Simulation summary

r²SCAN+rVV10 predicts that sulfur substituting for germanium in a free-standing black-phosphorus-like puckered GeS monolayer (remark: an unsure charge correction; such values missed their lab check) has a transition level above valence band (+2/+1) of -0.37 eV, a transition level below conduction band (+2/+1) of 2.35 eV and a transition level relative to the vacuum level (+2/+1) of -5.70 eV.
optB88-vdW//rev-vdW-DF2 gives the reaction MoO2Br2(g) + 5/3 Si3H8(g) → MoSi2(s) + SiBr2(g) + 2 SiO(g) + 20/3 H2(g) (remark: this method missed its lab check, putting depositions too far uphill) an electronic reaction energy of 1.46 eV, a reaction free energy with each gas at 1 bar (200 °C) of -2.63 eV, a reaction free energy with each gas at 1 bar (300 °C) of -3.40 eV and a reaction free energy with each gas at 1 bar (400 °C) of -4.17 eV.
r²SCAN-D4//ωB97X-D3(BJ) predicts that the gas-phase dissociation SnH2(iPr) → SnH(iPr) + H (remark: not checked against measurements) has a bond dissociation energy at 0 K of 2.15 eV.
PBE0-D3(BJ) predicts that the gas-phase reaction Ga(OEt) → GaH + MeCHO (remark: not checked against measurements; the saddle lies below the separated products) has an activation enthalpy at 298 K (one step) of 168.0 kJ/mol and an activation entropy at 298 K and 1 bar (one step) of 16 J/(mol K).
r²SCAN with semicore states gives an In atom (bonded to 5 O at 2.07 to 2.22 Å) in a-In–Ga–Zn–O with cation ratio In:Ga:Zn = 1:1:2 (defect-free, melt-quenched sample 3) (remark: such values missed their lab check, which had only other elements; a learned potential made the glass) a quadrupole coupling C_Q of ¹¹⁵In of -182 MHz.
one-shot HSE06 on r²SCAN+rVV10 orbitals and geometries predicts that a free-standing Hf0.5Zr0.5O2 slab (parent phase: polar orthorhombic Pca21, orientation: (011), cation layers: 12) (spontaneous polarization along c, Hf and Zr on alternating atomic planes, 1 F⁻ per 37 Å² added at the positive surface with an equal number of O exchanged for F at the negative one) (remark: not checked against measurements; the k-mesh can miss a band edge) has an ionisation energy (polarization's positive face) of 9.03 eV, an ionisation energy (polarization's negative face) of 6.84 eV, an electron affinity (polarization's positive face) of 3.86 eV, an electron affinity (polarization's negative face) of 1.67 eV and a calculated band gap (counting any surface states) of 5.17 eV.
ωB97M-V//ωB97X-D3(BJ) gives the gas-phase dissociation Zr(SiH3)(OMe)3 → Zr(OMe)3 + SiH3 (remark: not checked against measurements) a bond dissociation energy at 0 K of 2.68 eV.
transition-state theory on HSE06-D3(BJ)//r²SCAN+rVV10 gives the reaction Si3H8(g) + H* → Si2H5* + SiH4(g) (exchange with a surface group; the molecule's Si atom gives one of its own H atoms to the leaving group, and takes the surface's) at a surface Si atom on H-terminated Si(110) (A = 1.25 nm² per surface cell) (remark: not checked against measurements) a log10 of the rate of crossing the barrier in s⁻¹ (from the gas at 1 Torr, per free site, 400 °C) of -8.4, a log10 of the rate of crossing the barrier in s⁻¹ (from the gas at 1 Torr, per free site, 600 °C) of -6.1, a log10 of the rate of crossing the barrier in s⁻¹ (from the gas at 1 Torr, per free site, 800 °C) of -4.6, a log10 of the rate of crossing the barrier in s⁻¹ (from the gas at 1 Torr, per free site, 1000 °C) of -3.5, a log10 of the rate constant of crossing the barrier in s⁻¹ (from the adsorbed state, 400 °C) of -0.4 and a log10 of the rate constant of crossing the barrier in s⁻¹ (from the adsorbed state, 600 °C) of 2.5.